DFT-PBEsol gives fergusonite LaNbO4 (C2/c) an ε(0) of 23.9. When LaNbO4 (C2/c) is measured, the static permittivity is 19.3 (microwave dielectric ceramic). DFT-PBEsol predicts that Al2BAs3 (I-4m2, no. 119) (external pressure of 2 GPa) has a theoretical direct band gap of 0.811 eV. DFT-PBEsol predicts that BaAg3Ga (I4mm, no. 107) has a formation energy from the elements of -0.22 eV/atom. DFT-PBEsol predicts that Cs2K2Cd4As3P (Cm) has a formation energy from the elements of -0.37 eV/atom.